Simulation summary

compound, symmetry, case, measured, method, remark, mean electron effective mass [m_e]
ZrOS, P-4m2, -, -, BLYP, -, 1.14
cesium mercury selenide (Cs₂HgSe₂), Pbam, -, -, DFT (PBEsol), -, 0.41
lutetium niobium oxide (LuNbO₄), P-4m2, -, -, DFT-LDA, doubtful, 0.58
cubic perovskite BaTiO₃, -, +1% uniaxial strain along [111], "unstrained BaTiO3 (phase not stated): electron mass = 10 m_e (smallest effective mass, slightly oxygen-deficient)", DFT (PBE), -, 0.60
10H-ZnS, -, -1% uniaxial strain along [1-100], "unstrained ZnS (phase not stated): electron mass = 0.27 m_e (300 K, zincblende and wurtzite not distinguished)", DFT (PBEsol), -, 0.17
cesium sodium fluoride (Cs₂NaF₃), P-3m1, -, -, DFT (PBE), -, 0.43
lead zirconium titanium oxide (Pb₃ZrTi₂O₉), P4mm, "+3% uniaxial strain along [110], other dimensions held", -, DFT (PBE), -, 0.97
barium tin zirconium oxide (BaSnZr₂O₆), Pmm2, -, -, r2SCAN meta-GGA, -, 0.85
GaBN2, P3m1, -, -, DFT (PBEsol), -, 0.38
W₄S₇Se, P3m1, -, -, DFT-LDA, -, 0.52
CaPbHfTiO₆, Pm, at 12 GPa, -, WC, "doubtful: the cells may differ in a second way, such as a distortion that only some of them made, so their differences needn't come from the stated change", 0.70
indium aluminum nitride (InAl₂N₃), Immm, on the lattice of GaAl2N3, -, DFT (PBE), -, 0.37
lithium tantalum niobium oxide (Li₂TaNbO₆), R3, +2.25% biaxial strain in the (11-20) plane, -, DFT (PBEsol), -, 0.96
Sn7ZnO8, Cm, +2% uniaxial strain along [100], -, DFT-LDA, -, 0.46
PtTe2, -, "sheet, +2.25% uniaxial strain along a shortest lattice vector, other dimensions held", -, DFT (PBEsol), doubtful, 0.19
cadmium zinc sulfide (CdZn₂S₃), P3m1, +1.6% biaxial strain in the (0001) plane, -, mBJ, -, 0.28